Within GGA-PBEsol, Fe2P-type Pt₂Ge [No. 189] is found to have an electronic density of states near the Fermi level (within about 0.2 eV) of 0.202 states/eV per atom.
Within AM05, the (100) surface plane of orthorhombic SiC [No. 40] (slab thickness = 7.2 Å) is found to have an electronic density of states near the Fermi level (within about 0.2 eV) of 0.196 states/eV per atom.
Within GGA-PBEsol, a (110)-cut slab of IrAl (≈11-Å-thick layer) is found to have an electronic density of states near the Fermi level (within about 0.2 eV) of 0.326 states/eV per atom.
The (100) surface plane of orthorhombic VTaO₄ [No. 65] (slab thickness = 9.9 Å) was studied in GGA-PBE, where its electronic density of states near the Fermi level (within about 0.2 eV) equals 0.403 states/eV per atom, its spin polarization P close to the Fermi level equals 64.86 % and its highest spin moment of any atom equals 2.204 μ_B.
Within WC, the (110) surface plane of tetragonal RuCoSi₂ [No. 123] (slab thickness = 6.2 Å) is found to have an electronic density of states near the Fermi level (within about 0.2 eV) of 0.427 states/eV per atom.
Within r²SCAN+D3(BJ), the (001) surface plane of tetragonal LaC₂ [No. 139] (slab thickness = 9.8 Å) is found to have an electronic density of states near the Fermi level (within about 0.2 eV) of 0.387 states/eV per atom.
The (112̄0) surface plane of rhombohedral BeGeAs₂ [No. 160] (slab thickness = 5.7 Å) was studied in rev-vdW-DF2 (remark: doubtful), where its electronic density of states near the Fermi level (within about 0.2 eV) equals 0.263 states/eV per atom.
Within r²SCAN, a (001)-cut slab of Sr₂MnO₄ (t ≈ 12 Å, outermost Sr atoms replaced with Pb) is found to have an electronic density of states near the Fermi level (within about 0.2 eV) of 0.088 states/eV per atom, a spin polarization P close to the Fermi level of 85.11 % and a highest spin moment of any atom of 2.817 μ_B.